DFT results

r2SCAN gives orthorhombic Al4BaCo (Pmma) a mean Bader effective charge Q_B of Ba of 1.11 e, a mean Bader effective charge Q_B of Co of -4.22 e and a mean Bader effective charge Q_B of Al of 0.78 e.
r2SCAN predicts that orthorhombic CPuRe2Si (Cmcm) has a Re-site V_zz of 14.4 ×10²¹ V/m², a (V_xx − V_yy)/V_zz at the Re site of 0.82, a magnitude of e²qQ/h at the Re site of 674 MHz, a highest NQR transition frequency for Re of 183 MHz, a Si-site V_zz of 1.45 ×10²¹ V/m² and a (V_xx − V_yy)/V_zz at the Si site of 0.53.
r2SCAN predicts that hexagonal AgAsCa (P6_3/mmc) has a Ca-site V_zz of 0.22 ×10²¹ V/m², a (V_xx − V_yy)/V_zz at the Ca site of 0.00, a magnitude of e²qQ/h at the Ca site of 0.222 MHz, a highest NQR transition frequency for Ca of 0.048 MHz, an Ag-site V_zz of 17.2 ×10²¹ V/m² and a (V_xx − V_yy)/V_zz at the Ag site of 0.00.
r2SCAN+rVV10 predicts that Sc3In3TiSe8 (R-3m) has a bulk elastic modulus of 40 GPa.
r2SCAN predicts that monoclinic GaNaS3 (P2_1) has a computed minimum direct band gap of 2.57 eV.
r2SCAN+U+rVV10 predicts that monoclinic AgCl6Tl2V (C2/m) has a magnetization M of 0.00 Bohr magnetons per atom.
r2SCAN shifted to the HSE06 gap gives monoclinic Cd2Cs3KSn2 (Pm) a long-wavelength index of refraction of 3.20, an ε_∞ of 10.2, a n(589 nm) of 3.64, a birefringence in the long-wavelength limit of 0.691, a birefringence Δn at 589 nm of 1.194 and an optical absorption edge at 1 μm⁻¹ (direct transitions only) of 0.73 eV.
r2SCAN with spin–orbit coupling predicts that trigonal FMoTe3Ti (P3m1) has a magnetization due to electron spin of 0.09 T.
r2SCAN gives orthorhombic GeRhTm (Pnma) a ΔH_f of -1.08 eV/atom.
r2SCAN+rVV10 shifted to the HSE06 gap predicts that triclinic C13H13BrO3S (P-1) has a long-wavelength index of refraction of 1.77, an ε_∞ of 3.12, a n(589 nm) of 1.81, a birefringence in the long-wavelength limit of 0.290, a birefringence Δn at 589 nm of 0.339 and a ν_d of 24.
r2SCAN+rVV10 predicts that monoclinic BiBrCl4 (C2/c) has an effective hole mass for density of states calculations of 8.1 m_0, an effective density of states at the valence band edge at 300 K of 5.7e+20 cm^-3 and an energy offset between the first and second valence bands of 0.12 eV.
r2SCAN predicts that monoclinic Na3O12P3Sc2 (Cc) has an electron effective mass at 7° from the normal to the ab plane of 7.1 m_0, an effective electron mass in the b direction of 11 m_0 and an effective mass m_n* for electrons 7° away from the a axis of 12 m_0.
HSE06 predicts that triclinic C4H10N3O5P (P-1) has a computed minimum direct band gap of 4.25 eV and a computed band gap with SOC of 4.18 eV.
r2SCAN predicts that cubic AlGeMo6 (Pm-3) has an imaginary part of the dielectric constant due to interband transitions at 0.5 eV of 63, an imaginary part of the dielectric constant due to interband transitions at 0.75 eV of 53, an imaginary part of the dielectric constant due to interband transitions at 1 eV of 42, an imaginary part of the dielectric constant due to interband transitions at 1.25 eV of 34, an imaginary part of the dielectric constant due to interband transitions at 1.5 eV of 36 and an imaginary part of the dielectric constant due to interband transitions at 2 eV of 32.
r2SCAN predicts that orthorhombic B2Ni3Sc (Imma) has a width of the hyperbolic region of 0.00 eV and a mean imaginary part of the interband dielectric function from 800 to 2500 nm of 33.
r2SCAN predicts that monoclinic Np2O8Pb (C2/m) has an energy above the convex hull of 125 meV per atom, an E_coh of 5.44 eV/atom, a mass per unit volume of 7.61 g/cm3 and a spin-orbit-corrected formation energy per atom of -2.341 eV/atom.